Simulation summary

amorphous Al2O3 with 7.2 OH per nm², surface O atom (bonded to H and 2 Al; donating an H bond to Cl; 2.4 Å below the adsorbate-free surface's top heavy atom) beside intact adsorbed Si(nPr)Cl3, coverage 0.90 per nm² by HSE06 ΔSCF on r²SCAN+rVV10 geometries (remark: its lab check passed, but had no case like this; one small patch, and a learned potential made the glass; the surface is metastable, as it has a lower form; at best metastable, as a reacted form is lower; a bond of the surface opens) → O 1s XPS peak position on a binding-energy scale zeroed at the adsorbate-free surface's vacuum level and calibrated with one measured line 538.22 eV, O 1s relative binding energy (substrate line set to zero) 2.23 eV
bare NiSi (010) substrate (Pnma axes, b < a, c), O atom (bonded to H and C, and to Si of the surface) of intact adsorbed EtOH, coverage 0.89 per nm² by PBEsol ΔSCF on r²SCAN+rVV10 geometries (remark: its lab check passed, but had no case like this; the thin slab distorts; the surface is metastable, as it has a lower form) → O 1s binding energy (referenced to the Fermi level, calibrated to one measured line) 533.89 eV
α-cristobalite SiO₂(101) surface with 4.9 single silanol groups per nm², O atom (in C4H11OSi; bonded to C and Si; accepting 2 H bonds from O) of the adsorbed product of the step O-H* + SiMe3(OEt) → O-SiMe2(OEt)* + CH4, coverage 0.61 per nm² by r²SCAN ΔSCF on r²SCAN+rVV10 geometries (remark: its lab check passed, but had no case like this; the product may have lower forms) → O 1s XPS peak position on a binding-energy scale zeroed at the adsorbate-free surface's vacuum level and calibrated with one measured line 538.32 eV, O 1s relative binding energy (substrate line set to zero) 0.35 eV, initial-state component of the O 1s binding energy shift with respect to the substrate line 0.58 eV, ΔBE_final(O 1s) vs. substrate peak -0.23 eV
OH-terminated m-HfO₂(1̄11) (terminal OH: 2.3 nm⁻², bridging OH: 2.3 nm⁻²), O atom (in C5MoO5; bonded to C; O-C 1.15 Å) of the adsorbed product of the step Mo(CO)6 → Mo(CO)5* + CO, coverage 0.76 per nm² by PBEsol ΔSCF on r²SCAN+rVV10 geometries (remark: its lab check passed, but had no case like this; the product may have lower forms) → O 1s XPS peak position on a binding-energy scale zeroed at the adsorbate-free surface's vacuum level and calibrated with one measured line 537.78 eV, O 1s relative binding energy (substrate line set to zero) 2.44 eV
clean a-InGaZnO₄ slab, surface O atom (bonded to H and 2 Ga; 0.4 Å below the adsorbate-free surface's top heavy atom) beside reacted EtSH (split into C2H5S (on Zn) and H (on O)), coverage 0.86 per nm² by HSE06 ΔSCF on r²SCAN+rVV10 geometries (remark: its lab check passed, but had no case like this; one small patch, and a learned potential made the glass; other products may be lower) → O 1s XPS peak position on a binding-energy scale zeroed at the adsorbate-free surface's vacuum level and calibrated with one measured line 539.25 eV, O 1s relative binding energy (substrate line set to zero) 3.20 eV
monoclinic HfO2(010) between TiN(001) electrodes with 3.7 more O per nm², O atom (bonded to 1 Ti at 1.81 Å and 1 Hf at 1.97 Å with an angle of 122°; 2.5 Å from the defect's centre; 1.9 Å into the monoclinic HfO2(010) from the electrode's outer plane) at interstitial F (2.6 Å into the monoclinic HfO2(010) from the electrode's outer plane) in a stack by r²SCAN ΔSCF (remark: atoms' shifts narrowly missed their lab check; one small model of the interface; includes a wider rearrangement of the stack; the oxide's binding energies are probably too high) → O 1s binding energy relative to the Fermi level, calibrated to one measured line 529.83 eV
monoclinic HfO2(010) between W(110) electrodes, mean line of the regular O atoms 3 to 5.5 Å from the metal in the monoclinic HfO2(010) in a stack by PBEsol ΔSCF on r²SCAN geometries (remark: one small model of the interface; the oxide's binding energies are probably too high) → O 1s binding energy relative to the Fermi level, calibrated to one measured line 531.07 eV
4H-SiC(0001) surface with one OH bonded to each topmost Si atom, surface O atom (bonded to Si, and to Si of the adsorbate; 0.1 Å above the adsorbate-free surface's top heavy atom) beside the adsorbed product of the step O-H* + SiMe3(NMe2) → O-SiMe3* + HNMe2, coverage 1.02 per nm² by r²SCAN ΔSCF on r²SCAN+rVV10 geometries (remark: its lab check passed, but had no case like this; an idealized termination; the product may have lower forms) → O 1s XPS peak position on a binding-energy scale zeroed at the adsorbate-free surface's vacuum level and calibrated with one measured line 536.20 eV
ZrO₂(1̄11) (monoclinic, clean surface), surface O atom (bonded to 3 Zr, and to C of the adsorbate; 0.3 Å below the adsorbate-free surface's top heavy atom) beside intact adsorbed HCOOH, coverage 0.75 per nm² by r²SCAN ΔSCF on r²SCAN+rVV10 geometries (remark: its lab check passed, but had no case like this; at best metastable, as a reacted form is lower) → O 1s XPS peak position on a binding-energy scale zeroed at the adsorbate-free surface's vacuum level and calibrated with one measured line 536.78 eV, O 1s relative binding energy (substrate line set to zero) 1.63 eV, initial-state component of the O 1s binding energy shift with respect to the substrate line 0.81 eV, ΔBE_final(O 1s) vs. substrate peak 0.82 eV
hydroxylated wurtzite ZnO(0001), with 5.6 bridging OH per nm², surface O atom (bonded to H and Zn; accepting an H bond from O; 0.6 Å above the adsorbate-free surface's top heavy atom) beside intact adsorbed acetic acid, coverage 0.92 per nm² by HSE06 ΔSCF on r²SCAN+rVV10 geometries (remark: the slab has an unscreened polarization field; the slab's own field lowers the top's lines by roughly 0.2 eV against the substrate's; at best metastable, as a reacted form is lower; a bond of the surface opens) → O 1s XPS peak position on a binding-energy scale zeroed at the adsorbate-free surface's vacuum level and calibrated with one measured line 534.14 eV, O 1s relative binding energy (substrate line set to zero) 1.03 eV
Mo(110), with half a layer of O in threefold hollows (2×1), surface O atom (bonded to 3 Mo, and to W of the adsorbate; 0.1 Å above the adsorbate-free surface's top heavy atom; one of 2 alike) beside the adsorbed product of the step WF6 → WF5* + F*, coverage 0.89 per nm² by r²SCAN ΔSCF on r²SCAN+rVV10 geometries (remark: its lab check passed, but had no case like this; the product may have lower forms) → O 1s binding energy (referenced to the Fermi level, calibrated to one measured line) 530.97 eV
amorphous SiO2 between W(110) electrodes with 1.8 more O per nm², O atom (bonded to 1 Si at 1.65 Å and 3 W at 2.17 to 2.25 Å; 1.4 Å outside the electrode's outer plane) in a stack by PBEsol ΔSCF on r²SCAN geometries (remark: atoms' shifts narrowly missed their lab check; one small model of the interface; the stack has a lower, rebuilt form; the oxide's binding energies are probably too high) → O 1s binding energy relative to the Fermi level, calibrated to one measured line 532.49 eV
O-terminated TiN(111) (1 ML of O on the sites of the next N layer, with H on one third of the O atoms), surface O atom (bonded to 3 Ti, and to B of the adsorbate; level with the adsorbate-free surface's top heavy atom) beside intact adsorbed BF3, coverage 1.08 per nm² by r²SCAN ΔSCF on r²SCAN+rVV10 geometries (remark: its lab check passed, but had no case like this; an idealized termination) → O 1s binding energy (referenced to the Fermi level, calibrated to one measured line) 531.46 eV
H-terminated Si(100)-(2×1) (one H per dimer atom), O atom (in C10H14IrO4; bonded to C and Ir; one of 4 alike) of the adsorbed product of the step Si-H* + Ir(acac)3 → Si-Ir(acac)2* + Hacac, coverage 0.85 per nm² by PBEsol ΔSCF on r²SCAN+rVV10 geometries (remark: its lab check passed, but had no case like this; the product may have lower forms; less sure, as electrons probably drifted into a level that the hole pulls down) → O 1s XPS peak position on a binding-energy scale zeroed at the adsorbate-free surface's vacuum level and calibrated with one measured line 536.93 eV
bare (0001)-oriented ruthenium surface, O atom (in C5H7CuO2; bonded to C, and to Ru of the surface) of the adsorbed product of the step Cu(acac)2 → Cu(acac)* + acac*, coverage 0.99 per nm² by RPBE ΔSCF on r²SCAN+rVV10 geometries (remark: its lab check passed, but had no case like this; the product may have lower forms) → O 1s binding energy (referenced to the Fermi level, calibrated to one measured line) 530.73 eV
SnO₂(110) (rutile, fluorinated, 4.7 terminal F nm⁻² + 4.7 bridging F nm⁻²), surface O atom (bonded to 3 Sn; 3.3 Å below the surface's top heavy atom; one of 6 alike) by HSE06 ΔSCF on r²SCAN+rVV10 geometries (remark: its lab check passed, but had no case like this) → O 1s BE (vs. E_vac, one-point calibration to experiment) 539.08 eV, O 1s relative binding energy (substrate line set to zero) 0.33 eV
bare bixbyite In2O3(111), surface O atom (bonded to 4 In; 1.8 Å below the surface's top heavy atom; one of 12 alike) by HSE06 ΔSCF on r²SCAN+rVV10 geometries → O 1s BE (vs. E_vac, one-point calibration to experiment) 534.70 eV, O 1s relative binding energy (substrate line set to zero) -0.20 eV